Simulation summary

## cubic PbO (F-43m, no. 216)
rev-vdW-DF2 results
energy relative to the P4/nmm structure: 221.8 meV/atom

## rhombohedral CoNi (R-3m, no. 166)
DFT-HSE06 results
remark: doubtful: it includes the strain energy of another functional's geometry
energy relative to the P4/nmm structure: -57.21 meV/atom